cubic Sc2O3 (space group Ia-3) | hybrid DFT (HSE06) | calculated minimum direct energy gap: 5.72 eV | density: 3.86 g/cm^3 | E_hull (compound itself excluded from the hull): -975 meV per atom; vs expt.: band gap 6.0 eV (approximate), density 3860 kg/m³ (cubic)